Simulation summary

monoclinic Mg2HfGa5 [C2/m], Sn-on-Ga substitution (next to 8 Ga and 4 Hf), substitution level 1/20 by r2SCAN+SOC -> DOS near EF (about ±0.4 eV) 0.351 states/eV per atom
Ba3In2As4 [C2/m] by r²SCAN -> formation energy per atom -1.05 eV per atom
(010) orthorhombic RuNi5 surface [Pmmn], 3.7-Å-thick slab by r2SCAN+rVV10 -> DOS near EF (about ±0.2 eV) 0.976 states/eV per atom, spin polarisation near the Fermi level -59.22 %, largest single-site spin moment (m_max) 1.571 Bohr magnetons
Sn3SiS4Te4 [P1] by r2SCAN+D3(BJ) -> hole conductivity effective mass (directional harmonic mean) 1.487 mₑ, median photon energy of the optical transitions 4.631 eV, ΔE_mix vs. P21/c SiSTe and P21/c SnSTe -0.220 meV atom⁻¹
tetragonal Sc3HfZn4 [P4/mmm], neutral Sc antisite on the Hf site, supercell size: 32 atoms, reference: pure elements by r²SCAN -> formation energy -0.36 eV
NbAu2 [P6/mmm], Al substituting for Nb, 1 in 9 by N12 (remark: doubtful) -> substitution energy E_sub 0.63 eV
hexagonal LaFI2 [P63/mmc] by TPSS -> hole conductivity effective mass (directional harmonic mean) 0.769 mₑ
(11-20) hexagonal RbScTe2 surface [P63/mmc], 4.3-Å-thick slab by HISS+SOC -> CBM depth below vacuum 2.56 eV
trigonal Hf5TiC6 [P-3m1], neutral C vacancy (site 3 of 3), supercell size: 36 atoms, reference: pure elements by r2SCAN+SOC (remark: doubtful: it includes the strain energy of another functional's geometry) -> formation energy 1.33 eV
B1 scandium monosulfide, K-on-Sc substitution, substitution level 1/16 by PET-OMat-S (machine-learned potential) -> substitution energy E_sub 1.65 eV
monoclinic Al11InSb12 [Cm] by r²SCAN -> DOS near EF (about ±0.4 eV) 0.283 states/eV per atom
Zr4InSiC2 [P-6m2], neutral Si-on-In antisite, 32-atom cell by r2SCAN+D3(BJ)-ATM -> DOS near EF (about ±0.4 eV) 0.336 states/eV per atom
tetragonal Y2PtAg [P4/mmm], Fe-on-Pt substitution, substitution level 1/8 by MACE-MPA-0 (machine-learned potential) -> substitution energy E_sub 2.74 eV
(100) tetragonal YRuZn2 surface [I4/mmm], 8.0-Å-thick slab by PET-OMat-S (machine-learned potential) -> surface energy per unit area 1.15 J/m²
tetragonal Y2Ir4CuP3 [P-4m2], neutral P vacancy (4-fold site), supercell size: 40 atoms, reference: pure elements by r²SCAN -> formation energy 3.00 eV
trigonal Mg3Cu8In [P3m1], Sn-on-Mg substitution (next to 12 Cu, 1 In and 3 Mg), substitution level 1/9 by r²SCAN -> DOS near EF (about ±0.4 eV) 0.333 states/eV per atom